Computed values

Formula  Symmetry  System  Theory  Remark  Result
trigonal Bi2ZnO6(11-20)  P-31m  film thickness 8.2 Å  PBEsol  -  surface energy per unit area 0.88 J m⁻²
cubic Cu4AuLa  F-43m  Ag-on-Au substitution, site fraction 1/4  r2SCAN  -  electronic DOS in a window of about ±0.4 eV centered on the Fermi energy 0.452 states/eV per atom
HfVCo2Si2  Pmn21  -  TPSS  -  electronic DOS in a window of about ±0.4 eV centered on the Fermi energy 0.774 states/eV per atom
rhombohedral MoTaS4  R3m  neutral S vacancy (site 4 of 4), 24-atom supercell, referenced to the pure elements  rVV10  -  formation energy E_f 3.30 eV
monoclinic Ni5Si2  P2/m  Au-on-Ni substitution (11-fold site), site fraction 1/20  HSE06  -  electronic DOS in a window of about ±0.4 eV centered on the Fermi energy 0.284 states/eV per atom
TaSn2S4Se2  C2/m  neutral Se interstitial, 27-atom cell  rVV10  -  electronic DOS in a window of about ±0.4 eV centered on the Fermi energy 0.274 states/eV per atom
CdI2 (cadmium(II) iodide)  -  neutral Cd vacancy in a sheet, supercell of 36 atoms  r2SCAN  -  electron affinity χ 6.68 eV
trigonal Nb3SBr7  P3m1  free-standing 2D crystal, 1L nanosheet  TASK  doubtful  ionization energy 6.15 eV
Y3RhPd2Sn3  P31m  Bi substituting for Sn, 1 in 9  r2SCAN  -  lattice parameter a 7.529 Å; lattice parameter c 3.964 Å; mean distance between the dopant and its 12 nearest neighbours 3.173 Å; relative change in mean atomic volume 1.022 %
MnCoPtGa  F-43m  (110) surface, 8.4 Å film  r2SCAN  -  electronic DOS in a window of about ±0.2 eV centered on the Fermi energy 0.379 states/eV per atom; spin polarisation in the vicinity of the Fermi level 6.28 %; highest spin magnetic moment among all atomic sites 3.982 μ_B
cubic KH (potassium hydride)  Fm-3m  neutral Cu interstitial, 32-atom cell, H-rich growth conditions  MACE-MPA-0 (machine-learned potential)  -  formation energy E_f 1.20 eV
Sn2In3PtY3  -  (10-10)-oriented film, thickness ≈ 13 Å, indices referred to the ordered cell, Pb substituted for the outermost Sn  HSE06  -  theoretical energy gap 0.00 eV